Relaxed structures from a DFT study of interstitial N at the C core of the basal 30° Shockley partial in SiC (P63mc)

They can include metastable forms and reference structures, such as a clean host or a free molecule. Learned potentials proposed many of the starting structures, and made any amorphous part.

The defect in the dipole's cell (C448NSi448, charge -1), relaxed in r2SCAN:
897
Lattice="19.1785 -20.1684 -0.681 18.2296 20.1684 0.7312 0 0 12.3107" pbc="T T T"
C 15.372 -0.33 0.031
Si 11.806 0.251 0.034
C 19.047 -2.833 0.146
Si 20.812 -2.199 0.124
C 17.275 -17.957 0.195
Si 20.851 -17.338 0.202
C 20.894 -5.353 0.235
Si 19.1 -4.728 0.219
C 13.724 -2.857 0.229
C 24.43 -2.8 0.179
Si 15.471 -2.219 0.159
Si 26.207 -2.136 0.192
C 10.143 -0.512 0.222
C 15.556 -15.434 0.284
C 20.896 -15.446 0.256
Si 19.121 -14.811 0.262
C 19.145 -12.915 0.29
C 24.509 -12.934 0.323
Si 15.587 -12.287 0.32
Si 20.93 -12.293 0.293
C 15.592 -10.403 0.317
C 20.933 -10.4 0.302
Si 17.368 -9.771 0.297
Si 22.715 -9.765 0.325
C 12.031 -7.889 0.342
C 17.359 -7.878 0.275
C 22.705 -7.862 0.317
Si 15.577 -7.256 0.286
Si 20.916 -7.244 0.28
C 15.555 -5.372 0.253
Si 13.768 -4.749 0.284
Si 24.471 -4.696 0.274
C 13.807 -12.903 0.359
C 10.257 -10.39 0.419
C 26.289 -10.403 0.39
Si 12.035 -9.769 0.365
Si 10.25 -7.272 0.395
Si 26.284 -7.211 0.394
C 10.244 -5.402 0.393
C 26.279 -5.298 0.357
Si 10.22 -2.337 0.376
Si 28.071 -9.767 0.457
C 28.066 -7.853 0.48
Si 8.466 -4.775 0.486
Si 29.895 -4.697 0.544
C 8.448 -2.907 0.535
C 31.673 -5.348 0.597
C 29.94 -2.8 0.603
Si 5.009 -2.228 0.637
C 3.22 -2.848 0.666
Si 31.754 -2.19 0.69
C 5.101 -0.332 0.735
C 31.881 -0.296 0.837
Si 3.353 0.304 0.77
Si 35.427 0.321 0.841
Si 30.144 0.345 0.909
C 3.443 2.197 0.887
C 30.204 2.243 1.023
Si 7.105 2.748 0.999
Si 33.744 2.846 0.962
C 7.113 4.667 1.027
Si 5.322 5.323 0.98
Si 28.482 2.972 1.138
Si 10.701 5.301 1.144
Si 32.021 5.376 1.066
C 10.692 7.218 1.138
Si 7.116 7.858 1.051
C 8.933 2.124 1.157
C 28.492 4.827 1.158
Si 26.711 5.421 1.235
C 26.71 7.297 1.225
Si 12.474 7.856 1.213
Si 28.489 7.907 1.166
C 12.465 9.758 1.22
Si 24.928 10.401 1.219
C 24.929 12.279 1.212
Si 12.472 12.925 1.25
C 24.999 2.252 1.31
Si 12.533 2.798 1.342
C 12.503 4.694 1.259
C 23.183 4.752 1.316
Si 16.074 5.348 1.325
Si 21.405 5.372 1.337
C 16.052 7.246 1.284
C 21.385 7.263 1.305
Si 17.827 7.875 1.302
Si 23.155 7.896 1.279
C 17.818 9.765 1.291
C 23.15 9.774 1.26
Si 14.249 10.392 1.263
Si 19.597 10.398 1.289
C 14.253 12.293 1.283
C 19.602 12.291 1.297
Si 17.828 12.915 1.307
Si 23.158 12.904 1.264
C 17.852 14.804 1.34
C 23.17 14.778 1.297
Si 16.082 15.439 1.34
Si 21.413 15.429 1.334
Si 25.072 0.353 1.431
C 14.348 2.194 1.409
C 19.702 2.215 1.42
Si 17.911 2.834 1.418
Si 23.223 2.864 1.365
C 17.864 4.725 1.354
C 16.132 17.335 1.402
Si 17.925 17.963 1.42
C 23.342 -0.297 1.518
Si 9.178 0.255 1.53
Si 19.791 0.319 1.522
C 18.007 19.858 1.502
C 12.729 -0.347 1.618
C 18.034 -0.32 1.557
Si 14.466 0.296 1.556
C 19.94 -17.961 1.726
Si 18.175 -17.33 1.742
C 16.374 -2.839 1.71
C 21.728 -2.823 1.685
Si 18.133 -2.209 1.669
Si 23.498 -2.182 1.682
C 18.22 -15.44 1.795
Si 16.451 -14.805 1.823
Si 21.798 -14.815 1.804
C 21.822 -12.916 1.832
Si 18.254 -12.289 1.833
C 18.26 -10.401 1.836
Si 20.038 -9.768 1.836
C 14.697 -7.885 1.835
C 20.027 -7.871 1.82
Si 18.242 -7.25 1.808
C 12.906 -5.395 1.846
C 18.217 -5.362 1.768
C 23.58 -5.334 1.815
Si 16.427 -4.733 1.776
Si 21.779 -4.718 1.768
C 27.206 -2.72 1.813
Si 12.822 -2.237 1.766
C 16.473 -12.911 1.851
Si 12.925 -12.271 1.908
Si 23.611 -12.297 1.856
C 12.927 -10.394 1.898
C 23.612 -10.398 1.872
Si 14.703 -9.77 1.859
Si 25.395 -9.76 1.919
C 9.364 -7.888 1.949
C 25.387 -7.847 1.922
Si 12.917 -7.268 1.868
Si 23.596 -7.23 1.86
Si 11.128 -4.785 1.921
Si 27.19 -4.653 1.902
C 11.105 -2.93 1.917
Si 9.366 -9.765 1.965
Si 7.588 -7.272 2.012
Si 28.965 -7.222 2.036
C 7.59 -5.403 2.036
C 28.975 -5.315 2.052
Si 5.831 -4.754 2.099
Si 7.614 -2.246 2.116
Si 29.052 -2.158 2.143
Si 32.581 -4.72 2.16
C 5.846 -2.867 2.166
C 32.632 -2.823 2.228
Si 2.355 -2.21 2.217
Si 34.432 -2.2 2.268
C 7.652 -0.364 2.342
C 2.439 -0.315 2.298
Si 0.682 0.316 2.32
Si 5.965 0.297 2.3
Si 27.635 0.55 2.344
C 34.522 -0.305 2.367
Si 32.765 0.331 2.402
Si 4.35 2.824 2.447
C 29.275 -0.292 2.453
C 6.12 2.182 2.481
C 32.848 2.22 2.496
C 4.398 4.716 2.502
Si 31.095 2.862 2.564
C 31.128 4.751 2.611
Si 8.009 5.317 2.585
C 8.01 7.229 2.6
C 27.621 2.369 2.701
Si 9.824 2.803 2.704
C 9.809 4.694 2.678
Si 29.372 5.42 2.689
C 29.378 7.296 2.697
Si 9.796 7.853 2.668
C 9.788 9.76 2.688
Si 25.852 2.918 2.82
C 25.829 4.79 2.792
Si 13.393 5.331 2.808
Si 24.055 5.397 2.839
C 13.375 7.235 2.768
C 18.721 7.255 2.847
C 24.045 7.281 2.815
Si 15.154 7.867 2.812
Si 20.494 7.883 2.842
Si 25.82 7.906 2.77
C 15.144 9.761 2.808
C 20.485 9.768 2.826
C 25.817 9.779 2.751
Si 11.57 10.396 2.75
Si 16.926 10.395 2.828
Si 22.262 10.401 2.805
C 11.569 12.304 2.774
C 16.931 12.292 2.841
C 22.266 12.286 2.807
Si 15.153 12.917 2.831
Si 20.496 12.914 2.836
C 11.647 2.19 2.895
C 22.356 2.229 2.923
Si 15.232 2.822 2.944
Si 20.575 2.847 2.944
C 15.189 4.715 2.868
C 20.528 4.735 2.887
Si 18.745 5.36 2.884
C 15.177 14.809 2.863
C 20.515 14.8 2.868
Si 18.751 15.436 2.888
C 18.797 17.33 2.948
C 26.053 -0.247 2.985
Si 22.442 0.335 3.036
C 17.033 2.207 2.969
C 15.37 -0.326 3.124
C 20.696 -0.312 3.077
Si 11.816 0.296 3.139
Si 17.127 0.311 3.082
C 19.045 -2.833 3.22
Si 15.471 -2.216 3.242
Si 20.809 -2.199 3.2
C 10.135 -0.373 3.182
C 17.274 -17.956 3.271
Si 20.841 -17.334 3.28
C 20.891 -15.442 3.333
Si 19.118 -14.809 3.339
C 15.553 -5.37 3.331
C 20.893 -5.353 3.313
Si 19.099 -4.728 3.295
C 13.721 -2.851 3.314
C 24.447 -2.787 3.255
Si 26.235 -2.117 3.276
C 15.556 -15.433 3.361
C 13.808 -12.902 3.436
C 19.143 -12.913 3.368
C 24.502 -12.922 3.401
Si 15.587 -12.285 3.397
Si 20.928 -12.29 3.371
C 15.592 -10.401 3.395
C 20.933 -10.398 3.38
Si 12.036 -9.767 3.443
Si 17.368 -9.769 3.374
Si 22.714 -9.764 3.403
C 12.03 -7.886 3.42
C 17.358 -7.877 3.354
C 22.704 -7.862 3.394
Si 15.575 -7.254 3.364
Si 20.916 -7.244 3.358
C 26.281 -5.298 3.433
Si 13.768 -4.742 3.365
Si 24.477 -4.689 3.351
Si 10.206 -2.244 3.422
C 10.257 -10.387 3.496
C 26.289 -10.4 3.469
Si 28.071 -9.764 3.535
Si 10.251 -7.272 3.478
Si 26.284 -7.21 3.47
C 10.245 -5.402 3.48
C 28.066 -7.852 3.557
Si 8.477 -4.776 3.565
Si 29.893 -4.698 3.627
C 8.471 -2.903 3.62
C 31.672 -5.348 3.676
C 3.215 -2.846 3.745
C 29.936 -2.801 3.693
Si 4.995 -2.221 3.725
Si 31.749 -2.186 3.775
C 5.072 -0.326 3.835
C 31.862 -0.292 3.933
Si 3.328 0.31 3.859
Si 8.597 0.279 3.924
Si 35.427 0.322 3.917
Si 30.104 0.353 4.004
C 3.429 2.202 3.964
Si 33.744 2.847 4.038
C 30.207 2.241 4.107
Si 7.041 2.808 4.055
C 7.086 4.701 4.099
Si 5.304 5.343 4.057
Si 32.021 5.376 4.143
Si 7.113 7.863 4.131
C 8.827 2.16 4.151
Si 28.476 2.928 4.225
C 28.488 4.803 4.24
Si 10.707 5.319 4.237
C 10.694 7.228 4.224
Si 28.488 7.91 4.243
C 12.505 4.701 4.349
Si 26.714 5.416 4.313
C 26.711 7.294 4.302
Si 12.476 7.861 4.293
C 12.467 9.761 4.298
C 23.15 9.774 4.337
Si 14.25 10.394 4.341
Si 24.927 10.401 4.297
C 24.927 12.28 4.29
Si 12.472 12.926 4.328
Si 23.157 12.908 4.34
C 24.998 2.261 4.384
Si 12.535 2.802 4.437
Si 23.223 2.865 4.44
C 17.866 4.726 4.43
C 23.183 4.753 4.393
Si 16.077 5.351 4.402
Si 21.404 5.372 4.414
C 16.053 7.248 4.361
C 21.384 7.264 4.382
Si 17.828 7.876 4.38
Si 23.155 7.896 4.356
C 17.818 9.766 4.368
Si 19.597 10.398 4.366
C 14.253 12.295 4.36
C 19.602 12.291 4.374
Si 17.827 12.915 4.384
C 17.851 14.805 4.416
C 23.17 14.789 4.372
Si 16.081 15.439 4.417
Si 21.409 15.43 4.412
Si 25.11 0.37 4.491
C 14.349 2.197 4.495
C 19.706 2.216 4.497
Si 17.916 2.836 4.495
C 16.132 17.334 4.478
Si 17.923 17.964 4.496
C 18.049 -0.32 4.63
C 23.36 -0.289 4.578
Si 19.797 0.32 4.598
C 18.006 19.859 4.576
Si 18.139 -2.209 4.744
C 12.696 -0.344 4.728
Si 14.459 0.3 4.653
C 19.935 -17.959 4.806
Si 18.172 -17.329 4.821
C 18.22 -5.363 4.846
Si 21.78 -4.716 4.844
C 16.383 -2.843 4.784
C 21.73 -2.82 4.759
Si 23.502 -2.174 4.754
C 18.219 -15.439 4.874
Si 16.45 -14.804 4.901
Si 21.794 -14.814 4.883
C 16.473 -12.912 4.928
C 21.82 -12.915 4.91
Si 18.254 -12.289 4.911
Si 23.608 -12.294 4.936
C 18.26 -10.401 4.913
Si 14.701 -9.767 4.937
Si 20.039 -9.768 4.915
C 14.692 -7.878 4.913
C 20.028 -7.872 4.898
Si 12.91 -7.258 4.947
Si 18.243 -7.251 4.886
Si 23.596 -7.23 4.936
C 12.891 -5.376 4.925
C 23.58 -5.334 4.889
Si 16.432 -4.735 4.853
C 27.197 -2.73 4.894
Si 12.822 -2.228 4.856
Si 12.926 -12.271 4.984
C 12.928 -10.395 4.975
C 23.611 -10.395 4.951
Si 9.365 -9.769 5.043
Si 25.394 -9.758 4.997
C 9.362 -7.893 5.026
C 25.387 -7.845 5
Si 11.11 -4.745 4.999
Si 27.187 -4.657 4.981
C 11.065 -2.834 4.999
Si 7.587 -7.274 5.088
Si 28.964 -7.223 5.115
C 7.591 -5.401 5.111
C 28.972 -5.319 5.131
Si 5.832 -4.754 5.177
Si 32.583 -4.721 5.238
C 5.856 -2.862 5.243
Si 7.636 -2.262 5.198
Si 29.022 -2.147 5.222
C 32.637 -2.826 5.304
Si 2.345 -2.21 5.295
Si 34.435 -2.2 5.344
C 7.714 -0.368 5.387
C 2.423 -0.315 5.381
C 34.531 -0.305 5.443
Si 0.67 0.318 5.401
Si 5.969 0.294 5.391
C 29.163 -0.261 5.514
Si 32.778 0.332 5.472
Si 4.338 2.825 5.525
C 6.109 2.183 5.552
C 32.852 2.222 5.573
Si 31.1 2.865 5.638
C 4.393 4.718 5.579
Si 9.779 2.735 5.746
C 9.794 4.656 5.74
C 31.13 4.752 5.688
Si 8.003 5.314 5.661
C 8.01 7.227 5.677
Si 9.795 7.859 5.748
C 27.592 2.372 5.775
Si 29.374 5.422 5.758
C 13.379 7.241 5.846
C 29.379 7.297 5.77
Si 25.819 7.904 5.847
C 9.787 9.763 5.766
C 25.816 9.776 5.827
Si 11.57 10.397 5.828
Si 25.838 2.928 5.894
C 15.196 4.719 5.944
C 25.823 4.797 5.872
Si 13.401 5.339 5.885
Si 24.052 5.4 5.916
C 18.722 7.255 5.925
C 24.043 7.282 5.893
Si 15.157 7.87 5.89
Si 20.494 7.883 5.919
C 15.145 9.763 5.885
C 20.486 9.769 5.903
Si 16.927 10.396 5.905
Si 22.262 10.401 5.881
C 11.569 12.305 5.852
C 16.931 12.292 5.919
C 22.265 12.288 5.882
Si 15.153 12.917 5.909
Si 20.494 12.914 5.913
C 15.178 14.809 5.94
C 20.513 14.799 5.945
C 25.947 -0.284 6.041
C 11.612 2.149 5.968
C 17.043 2.208 6.044
C 22.36 2.229 6
Si 15.244 2.827 6.02
Si 20.578 2.846 6.022
C 20.529 4.735 5.965
Si 18.746 5.36 5.962
Si 18.748 15.436 5.965
C 18.791 17.33 6.025
Si 17.151 0.311 6.149
Si 22.454 0.335 6.106
Si 27.589 0.554 6.138
C 15.412 -0.331 6.183
C 20.705 -0.311 6.154
C 19.049 -2.833 6.298
C 24.43 -2.8 6.334
Si 15.484 -2.22 6.313
Si 20.813 -2.199 6.277
Si 26.206 -2.136 6.348
Si 11.797 0.256 6.297
C 17.274 -17.956 6.352
Si 20.841 -17.334 6.361
C 15.556 -15.434 6.44
C 20.892 -15.443 6.412
Si 19.118 -14.81 6.418
C 19.144 -12.914 6.446
C 17.36 -7.879 6.43
Si 15.579 -7.257 6.442
Si 20.916 -7.244 6.435
C 15.559 -5.374 6.407
C 20.894 -5.353 6.39
Si 13.775 -4.75 6.443
Si 19.101 -4.728 6.372
Si 24.471 -4.696 6.43
C 13.738 -2.863 6.383
C 13.807 -12.903 6.513
C 24.502 -12.925 6.478
Si 15.586 -12.286 6.474
Si 20.929 -12.292 6.45
C 15.592 -10.403 6.47
C 20.933 -10.399 6.458
C 26.288 -10.401 6.547
Si 12.036 -9.77 6.52
Si 17.369 -9.771 6.452
Si 22.714 -9.763 6.482
C 12.031 -7.89 6.497
C 22.705 -7.861 6.472
Si 26.284 -7.21 6.55
C 26.279 -5.298 6.513
C 10.257 -10.391 6.572
Si 28.071 -9.765 6.615
C 28.066 -7.852 6.636
Si 10.252 -7.275 6.551
C 10.247 -5.405 6.554
Si 8.474 -4.792 6.648
Si 10.24 -2.329 6.648
Si 29.895 -4.697 6.7
C 8.469 -2.916 6.706
C 31.673 -5.348 6.753
C 3.209 -2.848 6.817
C 29.94 -2.8 6.758
Si 4.984 -2.226 6.799
Si 31.754 -2.19 6.846
C 5.065 -0.331 6.907
Si 8.584 0.244 6.929
Si 3.321 0.31 6.935
C 31.882 -0.296 6.992
Si 35.425 0.321 6.999
C 3.429 2.2 7.044
C 10.224 -0.507 7.107
Si 30.144 0.345 7.064
Si 7.038 2.797 7.127
Si 33.744 2.846 7.118
Si 5.304 5.339 7.135
C 8.804 2.115 7.213
C 30.204 2.243 7.178
C 7.086 4.691 7.175
Si 32.02 5.376 7.221
Si 7.113 7.861 7.209
Si 28.482 2.972 7.293
C 28.492 4.827 7.313
Si 10.705 5.306 7.299
C 10.694 7.221 7.293
Si 28.489 7.906 7.32
C 12.508 4.698 7.412
Si 26.711 5.421 7.39
C 16.054 7.249 7.44
C 26.71 7.296 7.38
Si 12.476 7.859 7.369
Si 23.154 7.895 7.434
C 12.466 9.76 7.376
C 17.818 9.766 7.446
C 23.149 9.772 7.415
Si 14.25 10.393 7.419
Si 19.597 10.398 7.444
Si 24.926 10.397 7.373
C 14.253 12.294 7.438
C 24.925 12.275 7.364
Si 12.472 12.926 7.406
Si 23.157 12.906 7.416
C 23.168 14.788 7.446
C 24.999 2.252 7.465
Si 12.541 2.801 7.496
Si 23.223 2.864 7.521
C 17.867 4.726 7.509
C 23.183 4.752 7.471
Si 16.078 5.351 7.482
Si 21.404 5.371 7.492
C 21.384 7.263 7.46
Si 17.829 7.876 7.458
C 19.602 12.291 7.452
Si 17.827 12.915 7.463
C 17.85 14.805 7.495
Si 16.081 15.439 7.495
Si 21.406 15.428 7.488
Si 25.072 0.353 7.586
C 14.363 2.197 7.56
C 19.707 2.216 7.575
Si 17.918 2.836 7.573
C 16.131 17.335 7.558
Si 17.922 17.964 7.576
C 18.049 -0.319 7.712
C 23.341 -0.297 7.674
Si 14.534 0.298 7.705
Si 19.8 0.32 7.678
C 18.005 19.859 7.661
C 21.727 -2.822 7.84
Si 18.141 -2.209 7.823
Si 23.498 -2.181 7.837
C 12.844 -0.359 7.761
C 19.941 -17.961 7.887
Si 18.176 -17.33 7.9
C 18.222 -5.364 7.923
Si 16.434 -4.737 7.93
Si 21.779 -4.718 7.923
C 16.386 -2.843 7.863
Si 12.848 -2.26 7.932
C 18.221 -15.44 7.952
Si 16.451 -14.805 7.979
Si 21.801 -14.821 7.962
C 16.473 -12.912 8.006
C 21.823 -12.92 7.988
Si 18.255 -12.29 7.989
Si 23.61 -12.297 8.015
C 18.26 -10.402 7.991
C 23.611 -10.398 8.029
Si 14.706 -9.774 8.014
Si 20.039 -9.769 7.993
C 14.702 -7.891 7.99
C 20.029 -7.872 7.976
Si 12.923 -7.277 8.024
Si 18.244 -7.252 7.964
Si 23.596 -7.231 8.016
C 12.919 -5.412 8.002
C 23.58 -5.334 7.971
C 27.206 -2.72 7.968
Si 12.925 -12.273 8.062
C 12.928 -10.398 8.052
Si 9.365 -9.771 8.119
Si 25.394 -9.761 8.076
C 9.362 -7.897 8.101
C 25.387 -7.847 8.078
Si 11.143 -4.798 8.089
Si 27.19 -4.653 8.058
C 11.141 -2.97 8.108
Si 7.585 -7.285 8.164
Si 28.965 -7.222 8.192
C 7.584 -5.421 8.181
C 28.975 -5.315 8.207
Si 7.597 -2.283 8.249
Si 5.829 -4.763 8.255
Si 32.581 -4.721 8.316
C 5.836 -2.868 8.314
Si 29.051 -2.158 8.298
N 7.591 -0.429 8.267
C 32.632 -2.823 8.384
Si 2.351 -2.211 8.376
Si 34.432 -2.2 8.424
C 2.437 -0.316 8.465
C 34.522 -0.305 8.524
Si 0.68 0.316 8.482
Si 5.962 0.265 8.468
Si 27.635 0.55 8.499
C 29.275 -0.292 8.608
Si 32.765 0.331 8.558
C 6.133 2.146 8.628
Si 4.353 2.808 8.607
C 10.223 -0.453 8.726
C 32.848 2.22 8.652
Si 31.095 2.862 8.72
C 4.403 4.705 8.657
Si 8.007 5.306 8.738
Si 9.803 2.747 8.801
C 9.803 4.66 8.801
C 31.128 4.75 8.766
Si 29.372 5.419 8.845
C 8.01 7.222 8.753
Si 9.795 7.849 8.823
C 9.788 9.757 8.843
C 27.621 2.369 8.857
C 25.829 4.79 8.948
C 13.376 7.236 8.922
C 29.378 7.295 8.852
Si 25.819 7.904 8.925
C 25.816 9.776 8.905
Si 11.57 10.395 8.906
C 11.569 12.304 8.93
C 11.647 2.171 9.024
Si 25.852 2.918 8.975
C 15.193 4.717 9.022
C 20.528 4.735 9.043
Si 13.396 5.332 8.961
Si 18.746 5.36 9.041
Si 24.055 5.396 8.994
C 18.722 7.255 9.003
C 24.044 7.28 8.97
Si 15.155 7.868 8.968
Si 20.494 7.883 8.997
C 15.144 9.761 8.963
C 20.485 9.768 8.981
Si 16.926 10.395 8.983
Si 22.262 10.4 8.958
C 16.931 12.292 8.997
C 22.265 12.286 8.958
Si 15.153 12.917 8.987
Si 20.495 12.913 8.991
C 15.177 14.809 9.019
C 20.514 14.799 9.023
Si 18.749 15.436 9.043
C 26.053 -0.247 9.14
C 17.041 2.208 9.123
C 22.357 2.229 9.079
Si 15.24 2.824 9.096
Si 20.576 2.847 9.1
C 18.794 17.33 9.103
C 20.697 -0.311 9.236
Si 11.855 0.273 9.196
Si 17.149 0.311 9.24
Si 22.443 0.335 9.193
C 15.408 -0.33 9.278
C 17.275 -17.957 9.428
Si 20.854 -17.34 9.441
C 19.047 -2.833 9.378
C 24.446 -2.787 9.411
Si 15.489 -2.22 9.396
Si 20.81 -2.199 9.357
Si 26.234 -2.117 9.432
C 15.557 -15.434 9.517
C 20.898 -15.448 9.491
Si 19.122 -14.813 9.496
C 19.145 -12.916 9.524
Si 20.931 -12.295 9.528
C 20.934 -10.401 9.536
Si 17.369 -9.772 9.53
C 17.362 -7.88 9.509
Si 15.581 -7.26 9.52
Si 20.916 -7.245 9.513
C 15.564 -5.377 9.487
C 20.894 -5.354 9.469
Si 13.781 -4.757 9.519
Si 19.1 -4.728 9.451
Si 24.477 -4.689 9.507
C 13.751 -2.869 9.469
C 13.808 -12.903 9.591
C 24.505 -12.931 9.555
Si 15.587 -12.288 9.553
C 15.593 -10.405 9.55
C 26.289 -10.405 9.625
Si 12.037 -9.774 9.598
Si 22.715 -9.766 9.56
C 12.033 -7.897 9.574
C 22.705 -7.864 9.55
Si 10.251 -7.289 9.631
Si 26.284 -7.211 9.626
C 10.245 -5.434 9.627
C 26.281 -5.298 9.589
C 10.256 -10.391 9.651
Si 28.071 -9.768 9.691
C 28.066 -7.854 9.713
Si 8.483 -4.794 9.698
C 8.459 -2.942 9.713
Si 10.164 -2.175 9.654
C 31.672 -5.348 9.831
Si 29.893 -4.698 9.782
C 29.936 -2.802 9.848
C 3.214 -2.849 9.896
Si 5.001 -2.235 9.897
Si 31.749 -2.186 9.93
Si 8.849 0.261 9.851
C 5.112 -0.342 10.001
Si 3.356 0.301 10.022
C 31.862 -0.292 10.089
Si 35.428 0.321 10.074
C 3.448 2.193 10.128
Si 30.104 0.353 10.159
Si 7.08 2.769 10.204
Si 33.745 2.846 10.194
Si 5.316 5.329 10.214
C 8.858 2.14 10.26
C 30.207 2.241 10.263
C 7.096 4.679 10.25
Si 32.022 5.376 10.299
Si 7.115 7.855 10.287
Si 28.476 2.928 10.38
C 28.488 4.803 10.395
Si 10.699 5.289 10.382
C 10.691 7.21 10.373
Si 12.473 7.853 10.447
Si 28.488 7.908 10.398
C 24.927 12.275 10.445
C 24.998 2.261 10.54
C 12.505 4.694 10.494
C 23.182 4.752 10.549
Si 26.714 5.415 10.468
C 16.053 7.247 10.518
C 21.384 7.263 10.538
C 26.71 7.293 10.458
Si 17.828 7.876 10.536
Si 23.154 7.895 10.511
C 12.464 9.756 10.453
C 17.818 9.765 10.524
C 23.149 9.773 10.492
Si 14.248 10.391 10.496
Si 19.597 10.398 10.522
Si 24.927 10.398 10.452
C 14.252 12.293 10.516
C 19.602 12.29 10.53
Si 12.472 12.925 10.483
Si 17.828 12.915 10.54
Si 23.157 12.903 10.493
C 23.167 14.779 10.522
Si 25.111 0.37 10.647
C 14.35 2.192 10.637
Si 12.536 2.797 10.572
Si 23.223 2.865 10.596
C 17.865 4.726 10.587
Si 16.076 5.35 10.559
Si 21.404 5.372 10.57
C 17.852 14.804 10.573
Si 16.082 15.439 10.573
Si 21.41 15.428 10.567
C 16.133 17.334 10.634
C 23.36 -0.289 10.735
C 19.705 2.216 10.654
Si 17.915 2.836 10.652
Si 17.924 17.963 10.653
C 18.007 19.858 10.736
C 12.697 -0.361 10.813
C 18.048 -0.32 10.796
Si 14.458 0.293 10.775
Si 19.797 0.32 10.76
C 16.386 -2.843 10.946
C 21.73 -2.82 10.916
Si 18.141 -2.209 10.905
Si 23.502 -2.174 10.91
C 19.942 -17.963 10.962
Si 18.176 -17.331 10.976
C 18.221 -15.441 11.029
Si 21.806 -14.822 11.04
Si 18.244 -7.252 11.042
C 18.221 -5.364 11.002
C 23.581 -5.335 11.045
Si 16.434 -4.736 11.01
Si 21.78 -4.716 11
C 27.197 -2.73 11.049
Si 12.821 -2.253 10.988
Si 16.451 -14.806 11.056
C 16.474 -12.913 11.085
C 21.824 -12.921 11.066
Si 12.926 -12.273 11.14
Si 18.255 -12.291 11.066
Si 23.613 -12.301 11.092
C 12.928 -10.397 11.131
C 18.26 -10.403 11.069
C 23.612 -10.4 11.107
Si 14.704 -9.772 11.092
Si 20.039 -9.769 11.07
C 14.698 -7.886 11.068
C 20.029 -7.873 11.054
Si 12.917 -7.27 11.1
Si 23.596 -7.231 11.092
C 12.904 -5.398 11.075
Si 11.124 -4.776 11.132
Si 27.187 -4.657 11.136
C 11.102 -2.913 11.121
Si 9.365 -9.772 11.199
Si 25.395 -9.761 11.152
C 9.362 -7.899 11.183
C 25.387 -7.847 11.155
Si 7.59 -7.274 11.242
C 7.732 -0.483 11.214
Si 28.964 -7.224 11.27
C 7.593 -5.405 11.258
C 28.972 -5.32 11.286
Si 5.826 -4.767 11.332
Si 7.638 -2.287 11.273
C 9.314 -0.602 11.311
Si 32.583 -4.722 11.393
C 5.841 -2.905 11.396
Si 29.022 -2.147 11.377
C 32.637 -2.826 11.459
Si 2.354 -2.214 11.453
Si 34.436 -2.2 11.5
C 2.437 -0.319 11.535
C 34.531 -0.306 11.599
Si 0.681 0.315 11.556
Si 6.107 0.274 11.553
Si 32.777 0.332 11.627
C 29.163 -0.262 11.669
C 6.168 2.169 11.721
C 32.852 2.221 11.729
Si 4.381 2.807 11.689
C 4.408 4.705 11.736
Si 31.1 2.865 11.794
C 31.129 4.752 11.843
Si 8.013 5.293 11.816
C 8.012 7.215 11.832
C 27.592 2.372 11.93
Si 9.809 2.683 11.902
C 9.799 4.629 11.894
Si 29.374 5.422 11.914
C 29.379 7.297 11.927
Si 9.794 7.848 11.899
C 9.787 9.757 11.92
Si 25.838 2.929 12.05
C 25.823 4.797 12.027
Si 13.394 5.332 12.038
C 13.376 7.235 12
C 24.042 7.282 12.048
Si 15.154 7.867 12.045
Si 25.818 7.904 12.003
C 15.144 9.761 12.041
C 25.816 9.775 11.983
Si 11.569 10.394 11.983
Si 22.262 10.4 12.037
C 11.569 12.302 12.008
C 22.266 12.286 12.038
C 11.643 2.146 12.103
C 15.19 4.714 12.099
C 20.528 4.735 12.121
Si 18.745 5.36 12.119
Si 24.052 5.4 12.072
C 18.721 7.254 12.081
Si 20.494 7.883 12.075
C 20.486 9.768 12.059
Si 16.926 10.395 12.061
C 16.931 12.291 12.074
Si 15.153 12.916 12.064
Si 20.496 12.913 12.069
C 15.179 14.808 12.096
C 20.516 14.799 12.102
Si 18.751 15.435 12.121
C 25.947 -0.284 12.196
C 17.033 2.206 12.2
C 22.359 2.229 12.157
Si 15.233 2.82 12.173
Si 20.577 2.846 12.178
C 18.796 17.329 12.181
C 20.703 -0.311 12.313
Si 17.127 0.31 12.308
Si 22.453 0.335 12.263
Si 27.59 0.554 12.293
